First-principles data

When an intermediate of the gas-phase ligand exchange ScCp2Cl + AlCl3 → ScCpCl2 + AlCpCl2 (singlet state, old and new bonds both present) is calculated with ωB97X-D3(BJ), the ΔS(298 K, 1 bar) relative to separated reactants is -180.6 J/(mol K) and the sum of Hirshfeld charges on the atoms of the first reactant is 0.15 e.